DFT results

BH3(ads) → BH2(ads) + H(ads) on acetylacetonate-covered Rh(111) (1.9 ligands/nm²), 1.57 nm² cell, acac: acetylacetonate by harmonic transition-state theory on rev-vdW-DF2 (remark: this method missed its lab check on clean surfaces' barriers) => log10(k_1/s⁻¹), forward step, T = 200 °C 12.9, log10(k_1/s⁻¹), forward step, T = 300 °C 13.0, log10(k_1/s⁻¹), forward step, T = 400 °C 13.1, log10 of the reverse reaction rate per site in s⁻¹ at unit coverages and 300 °C 11.5
surface reaction SiH(CH3)3* → Si(CH3)3* + H* over Ru(0001) at a Me-amd coverage of 3.1 per nm², 1.59 nm² cell, Me-amd: N,N'-dimethylacetamidinate by harmonic transition-state theory on RPBE//rev-vdW-DF2 (remark: the barrier may be too high, as the path starts above the reactants' lowest state; may be too fast, as any rise to the separated fragments isn't counted; the reactant is unbound in this method, so this means little) => log10(k_1/s⁻¹), forward step, T = 200 °C -21.0, log10(k_1/s⁻¹), forward step, T = 300 °C -15.6, log10(k_1/s⁻¹), forward step, T = 400 °C -11.9
the reaction (CH3)2NNH2* → CH3N(CH2)NH2* + H* on Ir(111) precovered with 2.5 Me-amd per nm², 1.61 nm² cell, Me-amd: N,N'-dimethylacetamidinate by harmonic transition-state theory on r2SCAN+rVV10//rev-vdW-DF2 (remark: the same calculation in rev-vdW-DF2 missed its lab check on clean surfaces' barriers; may be too fast, as any rise to the separated fragments isn't counted) => log10(k_1/s⁻¹), forward step, T = 200 °C 6.2, log10(k_1/s⁻¹), forward step, T = 300 °C 7.3, log10(k_1/s⁻¹), forward step, T = 400 °C 8.1
the reaction Mo((CH3)3CN)2(N(CH3)2)2* → Mo(CH3C(CH2)(CH3)N)((CH3)3CN)(N(CH3)2)2* + H* on Mo(321) precovered with 9.0 NH per nm², 1.67 nm² cell by harmonic transition-state theory on r2SCAN+rVV10//rev-vdW-DF2 (remark: the same calculation in rev-vdW-DF2 missed its lab check on clean surfaces' barriers; the layer rearranges into a higher form than its reference, and a lower one may exist; it may split as it lands; the barrier may be far too high, as the path may not begin at the reactant's lowest pose; the search may have missed a lower arrangement of the layer; may be too fast, as any rise to the separated fragments isn't counted) => log10(k_1/s⁻¹), forward step, T = 200 °C -7.5, log10(k_1/s⁻¹), forward step, T = 300 °C -3.4, log10(k_1/s⁻¹), forward step, T = 400 °C -0.5